HSE06 hybrid DFT predicts that Pb at the Ag position (PbAg) in tetragonal intermetallic SrAu₂Ag₂ (I4/mmm) (1 in 10) (remark: doubtful) has a ΔE_sub of -0.04 eV. PET-MAD-S 1.6 (machine-learned potential) gives Mo at the Hf position (MoHf) (13-fold site) in tetragonal hafnium telluride (Hf₃Te₂) (I4/mmm) (1 in 15) (remark: doubtful: it includes the strain energy of another functional's geometry) a ΔE_sub of 1.42 eV. r2SCAN meta-GGA gives the orthorhombic Ba₂TiS₃Se(010) surface (Immm) (4.9 Å film) a surface formation energy of 0.32 J m-2. vdW-DF-C09 predicts that a neutral S vacancy in La3Te2S (P-3m1) (24-atom cell) has an average DOS within approximately ±0.4 eV of the Fermi level of 0.696 states/eV per atom.